| compound | space group | system | functional | remark | result |
|---|---|---|---|---|---|
| NbW2S3Te3 | Cm | neutral sulfur vacancy (site 2 of 3), 27-atom cell | r²SCAN+rVV10 | - | mean outward shift of the defect site's first shell of neighbours -0.050 Å; largest shift of a host atom 0.162 Å |
| AlInB4SbAs5 | Cm | - | PET-OMAD-S (machine-learned potential) | - | formation energy 0.16 eV per atom |
| Ti6C2N | P42/mnm | - | r2SCAN meta-GGA | - | volume 12.8 Å³ per atom |
| Mg2PdO4 | Imma | neutral magnesium vacancy (4-fold site), 56-atom cell | r2SCAN meta-GGA | - | net spin moment of the cell 1.97 μB; largest spin moment on one atom 0.556 μB |
| Hf3Ta4C7 | R-3m | boron-on-carbon substitution (site 4 of 4), 14.3% B | r2SCAN meta-GGA | - | lattice constant a 3.220 Å; lattice constant c 55.18 Å; mean distance from the doped site to its 6 nearest neighbours 2.278 Å; change in volume per atom 1.201 % |
| GeSiN2O | Pc | C substituting for N (site 1 of 4), 1 in 16 | DSH | - | calculated widest gap near the Fermi level 3.878 eV; calculated gap between filled and empty levels 3.878 eV; net spin moment of the cell 1 μB; largest spin moment on one atom 0.492 μB |
| YSc3In2N6 | P-3m1 | neutral indium vacancy, 36-atom cell | r²SCAN+D3(BJ)-ATM | doubtful: the moment doesn't fit the electron count, so bands are partly filled on this k-mesh | net spin moment of the cell 1.938 μB; largest spin moment on one atom 0.398 μB |
| Pd2AsTe | P2_1/c | (010) surface plane, 12.9 Å film | AM05 | - | density of states within about 0.2 eV of the Fermi level 0.505 states/eV per atom |
| ordered In0.25Al0.5Ga0.25As0.5P0.5 | Pmm2 | - | PET-OMat-S (machine-learned potential) | - | energy of mixing from InGa3As2P2 and InAl3As2P2 in the Pmm2 structure -0.517 meV/atom |
| CaLa2RhS2O4 | P-1 | - | SevenNet-0 (machine-learned potential) | - | elastic Debye temperature 334.1 K |
| TiSi2-type RuAl2 | - | (100) surface plane, 3.5 Å film | SCAN | - | work function 3.82 eV |
| RuNbO4 | P-421m | (100) surface, 7.2 Å film | MACE-MPA-0 (machine-learned potential) | - | surface energy 1.01 J/m² |
| Y2RuIr3Si4 | P-4m2 | tin-on-silicon substitution (site 2 of 3), 1 in 16 | r²SCAN+SOC | doubtful: it includes the strain energy of another functional's geometry | substitution energy 1.65 eV |
| Sc5SnBi4 | I4/m | (001) surface plane, 8.9 Å film | r²SCAN+D3(BJ)+SOC | - | density of states within about 0.2 eV of the Fermi level 0.390 states/eV per atom |
| In2ZrCl6 | C2/m | (001) surface, 5.7 Å film | PET-MAD-S 1.6 (machine-learned potential) | doubtful | surface energy 0.02 J/m² |
| V2CrCo | P4/mmm | - | DFT (PBEsol) | - | bulk modulus 234 GPa |